## monoclinic ordered Ga₀.₂₅Al₀.₇₅P₀.₇₅Sb₀.₂₅ (space group Cm), -2% uniaxial strain along [010]
DFT-LDA results
strain-induced change in total energy: 3.386 meV/atom
tension-positive uniaxial stress: -2.509 GPa

## cubic TiPtSi (space group F4̄3m), at 3 GPa
DSH results
computed minimum vertical band gap: 2.571 eV